DFT results

Formula  System  Functional  Remark  Zero-point correction to the adsorption energy before reaction [eV]  Zero-point correction to the reaction energy (from the separated reactants to the separated products) [eV]
H-terminated Si(111) with one H per top-layer Si atom  etch step (*Si)SiCl3 + Cl(g) → *Si• + SiCl4(g) (Cl• breaking the last Si-Si back bond; once the site has reacted with 2 HCl), 1.15 nm² supercell  r²SCAN+rVV10  without the halogen atom's spin-orbit coupling  0.01  0.01